Formula & Symmetry & Case & Theory & Remark & Maximum zone-center phonon frequency (no LO-TO splitting) [1/cm] \\
\hline
BiNa$_3$S$_4$ & I$\bar{4}$2m & - & r²SCAN & without LO-TO splitting & 326 \\
Cr3N2 & R-3m & -2.4% uniaxial strain along [1-100] & r²SCAN & without LO-TO splitting & 640 \\
AuTaTi & P4/nmm & - & GGA-PBEsol & without LO-TO splitting & 252 \\
MnP-type SV & - & biaxially strained by -0.5% in the (001) plane & CHGNet 0.3.0 (machine-learned potential) & without LO-TO splitting & 409 \\